First-principles data

low-cristobalite SiO<sub>2</sub>(101) carrying 4.9 single (Q³) SiOH groups per 100 Å², reaction O-TaCl2(OH)2* + H2O → O-TaCl(OH)3* + HCl (co-reactant's ligand exchange; following O-H* + TaCl5 → O-TaCl4* + HCl and then O-TaCl4* + H2O → O-TaCl3(OH)* + HCl and then O-TaCl3(OH)* + H2O → O-TaCl2(OH)2* + HCl; the grafted Ta is bonded to one O and one OH of the surface), 1.63 nm² cell | transition-state theory on RPBE//r2SCAN+rVV10 (remark: r2SCAN+rVV10 missed its lab check on barriers; the products lie above the transition state; the saddle may be that of another motion) | log10 of the reaction rate per free site (s⁻¹) from the gas phase at 1 Torr and 100 °C: 0.9 | log10 of the reaction rate per free site (s⁻¹) from the gas phase at 1 Torr and 200 °C: 1.1 | log10 of the reaction rate per free site (s⁻¹) from the gas phase at 1 Torr and 300 °C: 1.3 | log10 of the reaction rate per free site (s⁻¹) from the gas phase at 1 Torr and 400 °C: 1.5 | log10(k/s⁻¹) from the adsorbed state at 100 °C: 8.4 | log10(k/s⁻¹) from the adsorbed state at 200 °C: 9.4